First-principles data

Crystal  System  Theory  Remark  Thermodynamic threshold energy at 0 K [eV]
electron-impact dissociative attachment of AlOF gas forming AlF and O⁻  -  CCSD(T)//ωB97X-D3(BJ)  not checked against measurements  2.75
gas-phase DEA reaction ZrCl3Br + e⁻ → ZrCl3⁻ + Br  -  ωB97M-V//ωB97X-D3(BJ)  not checked against measurements; a ground state's spin is unsure  2.67
appearance of F⁺ from gaseous HfF4(AsH3) under electron impact (co-products: HfF3(AsH3) + 2 e⁻)  -  PBE0-D3(BJ)//ωB97X-D3(BJ)  not checked against measurements  24.22
gas-phase dissociative ionization e⁻ + AlMe2(SMe) → AlMe(SMe)⁺ + CH3 + 2 e⁻  -  r2SCAN-D4//ωB97X-D3(BJ)  not checked against measurements  9.82
the gas-phase dissociative ionization e⁻ + CHF2CN → CF2CN + H⁺ + 2 e⁻  parent molecule: difluoroacetonitrile  CCSD(T)//ωB97X-D3(BJ)  -  17.76
electron-impact dissociative attachment of RhI(CO)2 gas forming Rh(CO)2 and I⁻  -  B2GP-PLYP-D3(BJ)//ωB97X-D3(BJ)  not checked against measurements  -0.24
electron-induced dipolar dissociation of gaseous C5F12 into F⁻ and CF3CF2CF2CF2CF2⁺  parent molecule: perfluoropentane  PBE0-D3(BJ)//ωB97X-D3(BJ)  not checked against measurements  10.78
gas-phase dissociative ionization e⁻ + GeCpCl3 → GeCl3 + Cp⁺ + 2 e⁻  -  r2SCAN-D4//ωB97X-D3(BJ)  not checked against measurements  10.51
gas-phase dissociative ionization e⁻ + SnH3(OSiMe3) → SnH2(OSiMe3) + H⁺ + 2 e⁻  -  B2GP-PLYP-D3(BJ)//ωB97X-D3(BJ)  not checked against measurements  16.65
Os–S bond scission on electron attachment to gas-phase OsS giving Os⁻ and neutral S  -  B2GP-PLYP-D3(BJ)//ωB97X-D3(BJ)  not checked against measurements; includes a large, rough spin-orbit shift  3.22
gas-phase dissociative ionization e⁻ + MgEtCl → MgCl⁺ + C2H5 + 2 e⁻  -  PBE0-D3(BJ)//ωB97X-D3(BJ)  not checked against measurements  10.07
gas-phase dissociative ionization e⁻ + Al(vinyl)3 → Al(vinyl)2 + C2H3⁺ + 2 e⁻  -  ωB97M-V//ωB97X-D3(BJ)  not checked against measurements  12.50